Computed values

| compound | space group | functional | remark | GaAs–GaSb mixing energy (F4̄3m endmembers as reference) [meV atom⁻¹] |
|---|---|---|---|---|
| Ga₄SbAs₃ | P4̄3m, No. 215 | TPSS | doubtful: it includes the strain energy of another functional's geometry | 24.01 |